Relaxed structures from a DFT study of an adlayer of atomic H on Rh(100)

They can include metastable forms and reference structures, such as a clean host or a free molecule. Learned potentials proposed many of the starting structures, and made any amorphous part.

A slab (H6Rh80), relaxed in rev-vdW-DF2 with the first 48 atoms held:
86
Lattice="10.7803 0 0 0 10.7803 0 0 0 22.5" pbc="T T F"
Rh 0 0 6
Rh 2.695 0 6
Rh 5.39 0 6
Rh 8.085 0 6
Rh 0 2.695 6
Rh 2.695 2.695 6
Rh 5.39 2.695 6
Rh 8.085 2.695 6
Rh 0 5.39 6
Rh 2.695 5.39 6
Rh 5.39 5.39 6
Rh 8.085 5.39 6
Rh 0 8.085 6
Rh 2.695 8.085 6
Rh 5.39 8.085 6
Rh 8.085 8.085 6
Rh 1.347 1.347 7.906
Rh 4.043 1.347 7.906
Rh 6.738 1.347 7.906
Rh 9.433 1.347 7.906
Rh 1.347 4.043 7.906
Rh 4.043 4.043 7.906
Rh 6.738 4.043 7.906
Rh 9.433 4.043 7.906
Rh 1.347 6.738 7.906
Rh 4.043 6.738 7.906
Rh 6.738 6.738 7.906
Rh 9.433 6.738 7.906
Rh 1.347 9.433 7.906
Rh 4.043 9.433 7.906
Rh 6.738 9.433 7.906
Rh 9.433 9.433 7.906
Rh 0 0 9.811
Rh 2.695 0 9.811
Rh 5.39 0 9.811
Rh 8.085 0 9.811
Rh 0 2.695 9.811
Rh 2.695 2.695 9.811
Rh 5.39 2.695 9.811
Rh 8.085 2.695 9.811
Rh 0 5.39 9.811
Rh 2.695 5.39 9.811
Rh 5.39 5.39 9.811
Rh 8.085 5.39 9.811
Rh 0 8.085 9.811
Rh 2.695 8.085 9.811
Rh 5.39 8.085 9.811
Rh 8.085 8.085 9.811
Rh 1.352 1.344 11.728
Rh 4.043 1.345 11.732
Rh 6.733 1.344 11.728
Rh 9.433 1.345 11.705
Rh 1.344 4.043 11.733
Rh 4.043 4.045 11.73
Rh 6.741 4.043 11.733
Rh 9.433 4.048 11.728
Rh 1.348 6.734 11.739
Rh 4.043 6.738 11.733
Rh 6.737 6.734 11.739
Rh 9.433 6.735 11.738
Rh 1.345 9.44 11.745
Rh 4.043 9.434 11.737
Rh 6.74 9.44 11.745
Rh 9.433 9.428 11.735
Rh 2.692 0.01 13.556
Rh 5.393 0.01 13.556
Rh 8.09 0.021 13.568
Rh 10.776 0.021 13.568
Rh 2.692 2.697 13.577
Rh 5.393 2.697 13.577
Rh 8.088 2.693 13.566
Rh 10.778 2.693 13.566
Rh -0.001 5.37 13.556
Rh 2.691 5.381 13.554
Rh 5.394 5.381 13.554
Rh 8.086 5.37 13.556
Rh 0.001 8.083 13.602
Rh 2.694 8.085 13.602
Rh 5.391 8.085 13.602
Rh 8.084 8.083 13.602
H 9.433 1.402 14.224
H 4.043 2.689 14.713
H 1.348 8.088 14.74
H 4.043 8.087 14.738
H 6.737 8.09 14.74
H 9.433 8.089 14.739

A slab (H9Rh80), relaxed in rev-vdW-DF2 with the first 48 atoms held:
89
Lattice="10.7803 0 0 0 10.7803 0 0 0 22.5" pbc="T T F"
Rh 0 0 6
Rh 2.695 0 6
Rh 5.39 0 6
Rh 8.085 0 6
Rh 0 2.695 6
Rh 2.695 2.695 6
Rh 5.39 2.695 6
Rh 8.085 2.695 6
Rh 0 5.39 6
Rh 2.695 5.39 6
Rh 5.39 5.39 6
Rh 8.085 5.39 6
Rh 0 8.085 6
Rh 2.695 8.085 6
Rh 5.39 8.085 6
Rh 8.085 8.085 6
Rh 1.347 1.347 7.906
Rh 4.043 1.347 7.906
Rh 6.738 1.347 7.906
Rh 9.433 1.347 7.906
Rh 1.347 4.043 7.906
Rh 4.043 4.043 7.906
Rh 6.738 4.043 7.906
Rh 9.433 4.043 7.906
Rh 1.347 6.738 7.906
Rh 4.043 6.738 7.906
Rh 6.738 6.738 7.906
Rh 9.433 6.738 7.906
Rh 1.347 9.433 7.906
Rh 4.043 9.433 7.906
Rh 6.738 9.433 7.906
Rh 9.433 9.433 7.906
Rh 0 0 9.811
Rh 2.695 0 9.811
Rh 5.39 0 9.811
Rh 8.085 0 9.811
Rh 0 2.695 9.811
Rh 2.695 2.695 9.811
Rh 5.39 2.695 9.811
Rh 8.085 2.695 9.811
Rh 0 5.39 9.811
Rh 2.695 5.39 9.811
Rh 5.39 5.39 9.811
Rh 8.085 5.39 9.811
Rh 0 8.085 9.811
Rh 2.695 8.085 9.811
Rh 5.39 8.085 9.811
Rh 8.085 8.085 9.811
Rh 1.346 1.34 11.731
Rh 4.037 1.349 11.73
Rh 6.735 1.344 11.704
Rh 9.443 1.35 11.735
Rh 1.35 4.046 11.704
Rh 4.048 4.04 11.73
Rh 6.739 4.05 11.731
Rh 9.422 4.04 11.735
Rh 1.346 6.739 11.735
Rh 4.041 6.733 11.738
Rh 6.735 6.735 11.739
Rh 9.438 6.733 11.745
Rh 1.35 9.436 11.739
Rh 4.044 9.437 11.738
Rh 6.739 9.431 11.735
Rh 9.428 9.437 11.745
Rh -0.001 0.012 13.578
Rh 2.702 0.003 13.555
Rh 5.395 0.007 13.566
Rh 8.075 0.017 13.566
Rh 0.01 2.702 13.589
Rh 2.695 2.698 13.591
Rh 5.391 2.692 13.591
Rh 8.076 2.689 13.589
Rh 0.01 5.373 13.566
Rh 2.69 5.383 13.566
Rh 5.383 5.387 13.555
Rh 8.086 5.378 13.578
Rh 2.695 8.084 13.6
Rh 5.39 8.086 13.6
Rh 8.087 8.084 13.601
Rh 10.779 8.087 13.601
H 6.697 1.346 14.228
H 1.383 4.037 14.227
H 0.017 1.351 14.72
H 4.043 2.696 14.723
H 8.069 4.039 14.72
H 1.35 8.081 14.737
H 4.043 8.086 14.738
H 6.735 8.085 14.737
H 9.433 8.085 14.74

A slab (H9Rh80), relaxed in rev-vdW-DF2 with the first 48 atoms held:
89
Lattice="10.7803 0 0 0 10.7803 0 0 0 22.5" pbc="T T F"
Rh 0 0 6
Rh 2.695 0 6
Rh 5.39 0 6
Rh 8.085 0 6
Rh 0 2.695 6
Rh 2.695 2.695 6
Rh 5.39 2.695 6
Rh 8.085 2.695 6
Rh 0 5.39 6
Rh 2.695 5.39 6
Rh 5.39 5.39 6
Rh 8.085 5.39 6
Rh 0 8.085 6
Rh 2.695 8.085 6
Rh 5.39 8.085 6
Rh 8.085 8.085 6
Rh 1.347 1.347 7.906
Rh 4.043 1.347 7.906
Rh 6.738 1.347 7.906
Rh 9.433 1.347 7.906
Rh 1.347 4.043 7.906
Rh 4.043 4.043 7.906
Rh 6.738 4.043 7.906
Rh 9.433 4.043 7.906
Rh 1.347 6.738 7.906
Rh 4.043 6.738 7.906
Rh 6.738 6.738 7.906
Rh 9.433 6.738 7.906
Rh 1.347 9.433 7.906
Rh 4.043 9.433 7.906
Rh 6.738 9.433 7.906
Rh 9.433 9.433 7.906
Rh 0 0 9.811
Rh 2.695 0 9.811
Rh 5.39 0 9.811
Rh 8.085 0 9.811
Rh 0 2.695 9.811
Rh 2.695 2.695 9.811
Rh 5.39 2.695 9.811
Rh 8.085 2.695 9.811
Rh 0 5.39 9.811
Rh 2.695 5.39 9.811
Rh 5.39 5.39 9.811
Rh 8.085 5.39 9.811
Rh 0 8.085 9.811
Rh 2.695 8.085 9.811
Rh 5.39 8.085 9.811
Rh 8.085 8.085 9.811
Rh 1.346 1.341 11.705
Rh 6.736 1.344 11.707
Rh 4.04 1.35 11.733
Rh 9.437 1.35 11.73
Rh 4.046 4.037 11.736
Rh 9.427 4.036 11.738
Rh 1.348 4.05 11.702
Rh 6.737 4.051 11.732
Rh 1.346 6.739 11.736
Rh 4.043 6.734 11.737
Rh 6.736 6.735 11.739
Rh 9.437 6.734 11.743
Rh 1.349 9.432 11.738
Rh 4.043 9.44 11.742
Rh 6.737 9.431 11.736
Rh 9.431 9.44 11.745
Rh 2.691 0.008 13.57
Rh 5.398 0.008 13.569
Rh 8.086 0.019 13.566
Rh 10.778 0.02 13.571
Rh 0.008 2.693 13.569
Rh 2.678 2.695 13.612
Rh 5.391 2.692 13.593
Rh 8.082 2.687 13.59
Rh 0.009 5.37 13.569
Rh 2.693 5.384 13.569
Rh 5.383 5.388 13.555
Rh 8.086 5.377 13.578
Rh 2.698 8.084 13.598
Rh 5.39 8.085 13.601
Rh 8.086 8.085 13.599
Rh 10.778 8.087 13.601
H 1.371 1.243 14.233
H 6.709 1.345 14.227
H 1.399 4.149 14.235
H 4.041 2.687 14.723
H 8.085 4.037 14.721
H 1.35 8.081 14.734
H 4.043 8.086 14.739
H 6.737 8.083 14.736
H 9.433 8.082 14.741

A slab (H9Rh80), relaxed in rev-vdW-DF2 with the first 48 atoms held:
89
Lattice="10.7803 0 0 0 10.7803 0 0 0 22.5" pbc="T T F"
Rh 0 0 6
Rh 2.695 0 6
Rh 5.39 0 6
Rh 8.085 0 6
Rh 0 2.695 6
Rh 2.695 2.695 6
Rh 5.39 2.695 6
Rh 8.085 2.695 6
Rh 0 5.39 6
Rh 2.695 5.39 6
Rh 5.39 5.39 6
Rh 8.085 5.39 6
Rh 0 8.085 6
Rh 2.695 8.085 6
Rh 5.39 8.085 6
Rh 8.085 8.085 6
Rh 1.347 1.347 7.906
Rh 4.043 1.347 7.906
Rh 6.738 1.347 7.906
Rh 9.433 1.347 7.906
Rh 1.347 4.043 7.906
Rh 4.043 4.043 7.906
Rh 6.738 4.043 7.906
Rh 9.433 4.043 7.906
Rh 1.347 6.738 7.906
Rh 4.043 6.738 7.906
Rh 6.738 6.738 7.906
Rh 9.433 6.738 7.906
Rh 1.347 9.433 7.906
Rh 4.043 9.433 7.906
Rh 6.738 9.433 7.906
Rh 9.433 9.433 7.906
Rh 0 0 9.811
Rh 2.695 0 9.811
Rh 5.39 0 9.811
Rh 8.085 0 9.811
Rh 0 2.695 9.811
Rh 2.695 2.695 9.811
Rh 5.39 2.695 9.811
Rh 8.085 2.695 9.811
Rh 0 5.39 9.811
Rh 2.695 5.39 9.811
Rh 5.39 5.39 9.811
Rh 8.085 5.39 9.811
Rh 0 8.085 9.811
Rh 2.695 8.085 9.811
Rh 5.39 8.085 9.811
Rh 8.085 8.085 9.811
Rh 1.346 1.347 11.705
Rh 4.044 1.346 11.73
Rh 6.735 1.346 11.707
Rh 9.433 1.345 11.728
Rh 1.347 4.049 11.724
Rh 4.042 4.039 11.735
Rh 6.739 4.048 11.732
Rh 9.432 4.038 11.735
Rh 1.347 6.734 11.735
Rh 4.044 6.736 11.734
Rh 6.735 6.736 11.736
Rh 9.434 6.735 11.734
Rh 1.348 9.43 11.738
Rh 4.042 9.441 11.746
Rh 6.737 9.43 11.739
Rh 9.432 9.441 11.752
Rh 0.006 0.022 13.599
Rh 2.691 0.01 13.566
Rh 5.395 0.008 13.566
Rh 8.077 0.017 13.595
Rh 0.013 2.705 13.561
Rh 2.685 2.695 13.593
Rh 5.387 2.692 13.593
Rh 8.083 2.696 13.591
Rh 0.01 5.374 13.553
Rh 2.692 5.383 13.552
Rh 5.381 5.386 13.554
Rh 8.087 5.378 13.577
Rh 0 8.074 13.602
Rh 2.696 8.083 13.6
Rh 5.39 8.085 13.602
Rh 8.084 8.075 13.599
H 1.37 1.331 14.226
H 6.73 1.386 14.222
H 9.431 0.165 14.709
H 4.036 2.68 14.723
H 8.072 4.042 14.725
H 9.432 7.955 14.73
H 1.352 8.065 14.738
H 4.041 8.091 14.739
H 6.735 8.07 14.738

A slab (H9Rh80), relaxed in rev-vdW-DF2 with the first 48 atoms held:
89
Lattice="10.7803 0 0 0 10.7803 0 0 0 22.5" pbc="T T F"
Rh 0 0 6
Rh 2.695 0 6
Rh 5.39 0 6
Rh 8.085 0 6
Rh 0 2.695 6
Rh 2.695 2.695 6
Rh 5.39 2.695 6
Rh 8.085 2.695 6
Rh 0 5.39 6
Rh 2.695 5.39 6
Rh 5.39 5.39 6
Rh 8.085 5.39 6
Rh 0 8.085 6
Rh 2.695 8.085 6
Rh 5.39 8.085 6
Rh 8.085 8.085 6
Rh 1.347 1.347 7.906
Rh 4.043 1.347 7.906
Rh 6.738 1.347 7.906
Rh 9.433 1.347 7.906
Rh 1.347 4.043 7.906
Rh 4.043 4.043 7.906
Rh 6.738 4.043 7.906
Rh 9.433 4.043 7.906
Rh 1.347 6.738 7.906
Rh 4.043 6.738 7.906
Rh 6.738 6.738 7.906
Rh 9.433 6.738 7.906
Rh 1.347 9.433 7.906
Rh 4.043 9.433 7.906
Rh 6.738 9.433 7.906
Rh 9.433 9.433 7.906
Rh 0 0 9.811
Rh 2.695 0 9.811
Rh 5.39 0 9.811
Rh 8.085 0 9.811
Rh 0 2.695 9.811
Rh 2.695 2.695 9.811
Rh 5.39 2.695 9.811
Rh 8.085 2.695 9.811
Rh 0 5.39 9.811
Rh 2.695 5.39 9.811
Rh 5.39 5.39 9.811
Rh 8.085 5.39 9.811
Rh 0 8.085 9.811
Rh 2.695 8.085 9.811
Rh 5.39 8.085 9.811
Rh 8.085 8.085 9.811
Rh 1.351 1.347 11.731
Rh 4.046 1.349 11.74
Rh 6.733 1.344 11.73
Rh 9.43 1.347 11.711
Rh 1.344 4.042 11.735
Rh 4.039 4.047 11.724
Rh 6.741 4.042 11.71
Rh 9.437 4.05 11.727
Rh 1.348 6.735 11.734
Rh 4.046 6.731 11.732
Rh 6.737 6.741 11.733
Rh 9.431 6.731 11.741
Rh 1.344 9.436 11.739
Rh 4.042 9.437 11.738
Rh 6.741 9.436 11.742
Rh 9.434 9.432 11.737
Rh 5.397 0.006 13.579
Rh 8.088 0.019 13.568
Rh 10.773 0.011 13.566
Rh 2.691 2.707 13.597
Rh 5.397 2.711 13.593
Rh 8.087 2.694 13.582
Rh 10.773 2.693 13.592
Rh 2.693 5.392 13.551
Rh 5.396 5.383 13.562
Rh 8.083 5.371 13.568
Rh 10.777 5.383 13.555
Rh -0.001 8.084 13.6
Rh 2.693 8.074 13.598
Rh 5.393 8.077 13.598
Rh 8.087 8.086 13.599
Rh 2.693 10.779 13.578
H 9.413 1.374 14.221
H 6.784 3.973 14.226
H 4.044 0.015 14.703
H 1.347 2.718 14.729
H 4.037 2.875 14.712
H 4.042 7.912 14.72
H 1.346 8.074 14.737
H 6.74 8.055 14.736
H 9.434 8.103 14.739

A slab (H12Rh80), relaxed in rev-vdW-DF2 with the first 48 atoms held:
92
Lattice="10.7803 0 0 0 10.7803 0 0 0 22.5" pbc="T T F"
Rh 0 0 6
Rh 2.695 0 6
Rh 5.39 0 6
Rh 8.085 0 6
Rh 0 2.695 6
Rh 2.695 2.695 6
Rh 5.39 2.695 6
Rh 8.085 2.695 6
Rh 0 5.39 6
Rh 2.695 5.39 6
Rh 5.39 5.39 6
Rh 8.085 5.39 6
Rh 0 8.085 6
Rh 2.695 8.085 6
Rh 5.39 8.085 6
Rh 8.085 8.085 6
Rh 1.347 1.347 7.906
Rh 4.043 1.347 7.906
Rh 6.738 1.347 7.906
Rh 9.433 1.347 7.906
Rh 1.347 4.043 7.906
Rh 4.043 4.043 7.906
Rh 6.738 4.043 7.906
Rh 9.433 4.043 7.906
Rh 1.347 6.738 7.906
Rh 4.043 6.738 7.906
Rh 6.738 6.738 7.906
Rh 9.433 6.738 7.906
Rh 1.347 9.433 7.906
Rh 4.043 9.433 7.906
Rh 6.738 9.433 7.906
Rh 9.433 9.433 7.906
Rh 0 0 9.811
Rh 2.695 0 9.811
Rh 5.39 0 9.811
Rh 8.085 0 9.811
Rh 0 2.695 9.811
Rh 2.695 2.695 9.811
Rh 5.39 2.695 9.811
Rh 8.085 2.695 9.811
Rh 0 5.39 9.811
Rh 2.695 5.39 9.811
Rh 5.39 5.39 9.811
Rh 8.085 5.39 9.811
Rh 0 8.085 9.811
Rh 2.695 8.085 9.811
Rh 5.39 8.085 9.811
Rh 8.085 8.085 9.811
Rh 1.347 1.348 11.712
Rh 4.045 1.344 11.731
Rh 6.737 1.347 11.744
Rh 9.43 1.351 11.731
Rh 1.345 4.046 11.731
Rh 4.042 4.043 11.712
Rh 6.74 4.039 11.731
Rh 9.433 4.043 11.744
Rh 1.347 6.738 11.744
Rh 4.04 6.741 11.731
Rh 6.738 6.738 11.712
Rh 9.435 6.734 11.731
Rh 1.35 9.429 11.731
Rh 4.043 9.433 11.744
Rh 6.735 9.437 11.731
Rh 9.433 9.433 11.712
Rh 0 0 13.578
Rh 2.69 0.021 13.594
Rh 5.39 0 13.597
Rh 0.005 2.674 13.595
Rh 2.696 2.695 13.578
Rh 5.385 2.716 13.594
Rh 8.085 2.695 13.597
Rh 0 5.39 13.597
Rh 2.7 5.369 13.594
Rh 5.391 5.39 13.578
Rh 8.08 5.411 13.594
Rh 2.695 8.085 13.597
Rh 5.395 8.064 13.595
Rh 8.086 8.085 13.578
Rh 10.775 8.107 13.594
Rh 8.09 10.759 13.594
H 1.347 1.343 14.209
H 4.052 4.044 14.21
H 6.736 6.733 14.21
H 9.441 9.432 14.21
H 4.046 0.15 14.718
H 9.428 2.549 14.719
H 6.741 2.848 14.717
H 1.343 5.248 14.719
H 9.436 5.539 14.718
H 4.038 7.94 14.719
H 1.351 8.24 14.717
H 6.733 10.641 14.72

A slab (H12Rh80), relaxed in rev-vdW-DF2 with the first 48 atoms held:
92
Lattice="10.7803 0 0 0 10.7803 0 0 0 22.5" pbc="T T F"
Rh 0 0 6
Rh 2.695 0 6
Rh 5.39 0 6
Rh 8.085 0 6
Rh 0 2.695 6
Rh 2.695 2.695 6
Rh 5.39 2.695 6
Rh 8.085 2.695 6
Rh 0 5.39 6
Rh 2.695 5.39 6
Rh 5.39 5.39 6
Rh 8.085 5.39 6
Rh 0 8.085 6
Rh 2.695 8.085 6
Rh 5.39 8.085 6
Rh 8.085 8.085 6
Rh 1.347 1.347 7.906
Rh 4.043 1.347 7.906
Rh 6.738 1.347 7.906
Rh 9.433 1.347 7.906
Rh 1.347 4.043 7.906
Rh 4.043 4.043 7.906
Rh 6.738 4.043 7.906
Rh 9.433 4.043 7.906
Rh 1.347 6.738 7.906
Rh 4.043 6.738 7.906
Rh 6.738 6.738 7.906
Rh 9.433 6.738 7.906
Rh 1.347 9.433 7.906
Rh 4.043 9.433 7.906
Rh 6.738 9.433 7.906
Rh 9.433 9.433 7.906
Rh 0 0 9.811
Rh 2.695 0 9.811
Rh 5.39 0 9.811
Rh 8.085 0 9.811
Rh 0 2.695 9.811
Rh 2.695 2.695 9.811
Rh 5.39 2.695 9.811
Rh 8.085 2.695 9.811
Rh 0 5.39 9.811
Rh 2.695 5.39 9.811
Rh 5.39 5.39 9.811
Rh 8.085 5.39 9.811
Rh 0 8.085 9.811
Rh 2.695 8.085 9.811
Rh 5.39 8.085 9.811
Rh 8.085 8.085 9.811
Rh 4.043 1.336 11.713
Rh 9.433 1.336 11.712
Rh 1.348 1.355 11.737
Rh 6.738 1.356 11.737
Rh 1.347 4.035 11.737
Rh 6.738 4.035 11.737
Rh 4.043 4.054 11.713
Rh 9.433 4.054 11.713
Rh 1.347 6.726 11.713
Rh 4.043 6.746 11.737
Rh 6.738 6.726 11.713
Rh 9.433 6.746 11.737
Rh 1.348 9.444 11.712
Rh 4.043 9.425 11.737
Rh 6.738 9.444 11.713
Rh 9.433 9.425 11.737
Rh 0 0 13.587
Rh 2.695 0 13.587
Rh 5.39 0 13.587
Rh 8.085 0 13.587
Rh 2.705 2.695 13.604
Rh 5.38 2.695 13.604
Rh 8.095 2.695 13.604
Rh 10.771 2.695 13.604
Rh 0 5.39 13.588
Rh 2.695 5.39 13.588
Rh 5.39 5.39 13.588
Rh 8.085 5.391 13.588
Rh 0.01 8.085 13.604
Rh 2.685 8.085 13.604
Rh 5.4 8.085 13.604
Rh 8.075 8.086 13.604
H 4.042 1.267 14.209
H 9.433 1.269 14.209
H 4.044 4.123 14.208
H 9.431 4.124 14.208
H 1.349 6.656 14.208
H 6.737 6.658 14.207
H 1.347 9.512 14.209
H 6.74 9.513 14.208
H 1.348 2.691 14.724
H 6.738 2.695 14.724
H 4.043 8.085 14.724
H 9.433 8.089 14.724

A slab (H12Rh80), relaxed in rev-vdW-DF2 with the first 48 atoms held:
92
Lattice="10.7803 0 0 0 10.7803 0 0 0 22.5" pbc="T T F"
Rh 0 0 6
Rh 2.695 0 6
Rh 5.39 0 6
Rh 8.085 0 6
Rh 0 2.695 6
Rh 2.695 2.695 6
Rh 5.39 2.695 6
Rh 8.085 2.695 6
Rh 0 5.39 6
Rh 2.695 5.39 6
Rh 5.39 5.39 6
Rh 8.085 5.39 6
Rh 0 8.085 6
Rh 2.695 8.085 6
Rh 5.39 8.085 6
Rh 8.085 8.085 6
Rh 1.347 1.347 7.906
Rh 4.043 1.347 7.906
Rh 6.738 1.347 7.906
Rh 9.433 1.347 7.906
Rh 1.347 4.043 7.906
Rh 4.043 4.043 7.906
Rh 6.738 4.043 7.906
Rh 9.433 4.043 7.906
Rh 1.347 6.738 7.906
Rh 4.043 6.738 7.906
Rh 6.738 6.738 7.906
Rh 9.433 6.738 7.906
Rh 1.347 9.433 7.906
Rh 4.043 9.433 7.906
Rh 6.738 9.433 7.906
Rh 9.433 9.433 7.906
Rh 0 0 9.811
Rh 2.695 0 9.811
Rh 5.39 0 9.811
Rh 8.085 0 9.811
Rh 0 2.695 9.811
Rh 2.695 2.695 9.811
Rh 5.39 2.695 9.811
Rh 8.085 2.695 9.811
Rh 0 5.39 9.811
Rh 2.695 5.39 9.811
Rh 5.39 5.39 9.811
Rh 8.085 5.39 9.811
Rh 0 8.085 9.811
Rh 2.695 8.085 9.811
Rh 5.39 8.085 9.811
Rh 8.085 8.085 9.811
Rh 4.043 1.341 11.737
Rh 9.433 1.345 11.741
Rh 1.349 1.355 11.713
Rh 6.734 1.351 11.743
Rh 1.345 4.046 11.735
Rh 4.043 4.043 11.712
Rh 6.741 4.039 11.729
Rh 9.433 4.043 11.741
Rh 1.35 6.732 11.735
Rh 4.037 6.745 11.732
Rh 6.735 6.735 11.705
Rh 9.438 6.742 11.729
Rh 1.348 9.428 11.707
Rh 4.045 9.432 11.745
Rh 6.737 9.434 11.729
Rh 9.429 9.431 11.733
Rh 2.683 0.011 13.612
Rh 5.391 0 13.597
Rh 0.006 2.683 13.595
Rh 2.698 2.697 13.583
Rh 5.384 2.715 13.593
Rh 8.085 2.703 13.597
Rh 0.002 5.401 13.596
Rh 2.699 5.378 13.594
Rh 5.39 5.388 13.579
Rh 8.082 5.416 13.591
Rh 0.003 8.095 13.562
Rh 2.687 8.086 13.594
Rh 5.398 8.065 13.596
Rh 8.083 8.076 13.557
Rh 0.008 10.765 13.605
Rh 8.081 10.761 13.597
H 1.384 1.434 14.22
H 4.041 4.058 14.207
H 6.681 6.708 14.221
H 1.351 9.358 14.229
H 4.051 0.129 14.724
H 9.427 2.696 14.724
H 6.741 2.849 14.717
H 1.344 5.381 14.729
H 9.439 5.592 14.71
H 4.045 7.947 14.709
H 6.737 10.63 14.727
H 9.424 10.593 14.714

A slab (H12Rh80), relaxed in rev-vdW-DF2 with the first 48 atoms held:
92
Lattice="10.7803 0 0 0 10.7803 0 0 0 22.5" pbc="T T F"
Rh 0 0 6
Rh 2.695 0 6
Rh 5.39 0 6
Rh 8.085 0 6
Rh 0 2.695 6
Rh 2.695 2.695 6
Rh 5.39 2.695 6
Rh 8.085 2.695 6
Rh 0 5.39 6
Rh 2.695 5.39 6
Rh 5.39 5.39 6
Rh 8.085 5.39 6
Rh 0 8.085 6
Rh 2.695 8.085 6
Rh 5.39 8.085 6
Rh 8.085 8.085 6
Rh 1.347 1.347 7.906
Rh 4.043 1.347 7.906
Rh 6.738 1.347 7.906
Rh 9.433 1.347 7.906
Rh 1.347 4.043 7.906
Rh 4.043 4.043 7.906
Rh 6.738 4.043 7.906
Rh 9.433 4.043 7.906
Rh 1.347 6.738 7.906
Rh 4.043 6.738 7.906
Rh 6.738 6.738 7.906
Rh 9.433 6.738 7.906
Rh 1.347 9.433 7.906
Rh 4.043 9.433 7.906
Rh 6.738 9.433 7.906
Rh 9.433 9.433 7.906
Rh 0 0 9.811
Rh 2.695 0 9.811
Rh 5.39 0 9.811
Rh 8.085 0 9.811
Rh 0 2.695 9.811
Rh 2.695 2.695 9.811
Rh 5.39 2.695 9.811
Rh 8.085 2.695 9.811
Rh 0 5.39 9.811
Rh 2.695 5.39 9.811
Rh 5.39 5.39 9.811
Rh 8.085 5.39 9.811
Rh 0 8.085 9.811
Rh 2.695 8.085 9.811
Rh 5.39 8.085 9.811
Rh 8.085 8.085 9.811
Rh 4.04 1.34 11.71
Rh 9.435 1.34 11.71
Rh 1.347 1.356 11.74
Rh 6.737 1.353 11.738
Rh 1.347 4.034 11.738
Rh 6.737 4.039 11.73
Rh 4.04 4.052 11.707
Rh 9.435 4.053 11.707
Rh 1.348 6.726 11.713
Rh 4.043 6.743 11.735
Rh 6.738 6.729 11.733
Rh 9.432 6.743 11.735
Rh 1.348 9.444 11.715
Rh 4.043 9.426 11.738
Rh 6.738 9.44 11.742
Rh 9.432 9.426 11.738
Rh 5.383 0.011 13.592
Rh 8.092 0.011 13.592
Rh 2.706 2.693 13.61
Rh 5.379 2.708 13.6
Rh 8.094 2.708 13.6
Rh 10.767 2.693 13.61
Rh 2.696 5.392 13.59
Rh 5.388 5.381 13.563
Rh 8.087 5.381 13.563
Rh 10.779 5.392 13.59
Rh 0.01 8.086 13.604
Rh 2.686 8.086 13.604
Rh 5.392 8.074 13.596
Rh 8.084 8.074 13.596
Rh 0 10.777 13.588
Rh 2.695 10.777 13.588
H 3.993 1.281 14.22
H 9.489 1.283 14.22
H 4.003 4.114 14.215
H 9.477 4.112 14.215
H 1.348 6.624 14.212
H 1.349 9.516 14.211
H 6.737 0.025 14.712
H 1.346 2.685 14.728
H 6.736 2.861 14.707
H 6.739 7.907 14.723
H 4.051 8.069 14.728
H 9.426 8.069 14.728

A slab (H16Rh80), relaxed in rev-vdW-DF2 with the first 48 atoms held:
96
Lattice="10.7803 0 0 0 10.7803 0 0 0 22.5" pbc="T T F"
Rh 0 0 6
Rh 2.695 0 6
Rh 5.39 0 6
Rh 8.085 0 6
Rh 0 2.695 6
Rh 2.695 2.695 6
Rh 5.39 2.695 6
Rh 8.085 2.695 6
Rh 0 5.39 6
Rh 2.695 5.39 6
Rh 5.39 5.39 6
Rh 8.085 5.39 6
Rh 0 8.085 6
Rh 2.695 8.085 6
Rh 5.39 8.085 6
Rh 8.085 8.085 6
Rh 1.347 1.347 7.906
Rh 4.043 1.347 7.906
Rh 6.738 1.347 7.906
Rh 9.433 1.347 7.906
Rh 1.347 4.043 7.906
Rh 4.043 4.043 7.906
Rh 6.738 4.043 7.906
Rh 9.433 4.043 7.906
Rh 1.347 6.738 7.906
Rh 4.043 6.738 7.906
Rh 6.738 6.738 7.906
Rh 9.433 6.738 7.906
Rh 1.347 9.433 7.906
Rh 4.043 9.433 7.906
Rh 6.738 9.433 7.906
Rh 9.433 9.433 7.906
Rh 0 0 9.811
Rh 2.695 0 9.811
Rh 5.39 0 9.811
Rh 8.085 0 9.811
Rh 0 2.695 9.811
Rh 2.695 2.695 9.811
Rh 5.39 2.695 9.811
Rh 8.085 2.695 9.811
Rh 0 5.39 9.811
Rh 2.695 5.39 9.811
Rh 5.39 5.39 9.811
Rh 8.085 5.39 9.811
Rh 0 8.085 9.811
Rh 2.695 8.085 9.811
Rh 5.39 8.085 9.811
Rh 8.085 8.085 9.811
Rh 1.347 1.348 11.73
Rh 4.043 1.348 11.73
Rh 6.738 1.348 11.73
Rh 9.433 1.348 11.73
Rh 1.347 4.043 11.73
Rh 4.043 4.043 11.73
Rh 6.738 4.043 11.73
Rh 9.433 4.043 11.73
Rh 1.347 6.738 11.73
Rh 4.043 6.738 11.73
Rh 6.738 6.738 11.73
Rh 9.433 6.738 11.73
Rh 1.347 9.433 11.73
Rh 4.043 9.433 11.73
Rh 6.738 9.433 11.73
Rh 9.433 9.433 11.73
Rh 0 0 13.591
Rh 2.695 0 13.591
Rh 5.39 0 13.591
Rh 8.085 0 13.591
Rh 0 2.695 13.591
Rh 2.695 2.695 13.591
Rh 5.39 2.695 13.591
Rh 8.085 2.695 13.591
Rh 0 5.39 13.591
Rh 2.695 5.39 13.591
Rh 5.39 5.39 13.591
Rh 8.085 5.39 13.591
Rh 0 8.085 13.591
Rh 2.695 8.085 13.591
Rh 5.39 8.085 13.591
Rh 8.085 8.085 13.591
H 1.348 0 14.722
H 4.043 0 14.722
H 6.737 0 14.722
H 9.433 0 14.722
H 1.347 2.695 14.722
H 4.043 2.695 14.722
H 6.738 2.695 14.722
H 9.433 2.695 14.722
H 1.347 5.39 14.722
H 4.043 5.39 14.722
H 6.738 5.39 14.722
H 9.433 5.39 14.722
H 1.347 8.085 14.722
H 4.043 8.086 14.722
H 6.737 8.085 14.722
H 9.433 8.085 14.722
